Zn0.25Cd0.75SnAs2 (space group I-42d, No. 122), random alloy by HSE -> calculated band gap with spin-orbit coupling 0.30 eV, calculated gap bowing 0.12 eV
monoclinic Na3Tm2BiSe6 (space group C2/m, No. 12) by HSE (remark: 4f levels left out) -> calculated band gap with spin-orbit coupling 2.68 eV, calculated least direct gap with spin-orbit coupling 2.68 eV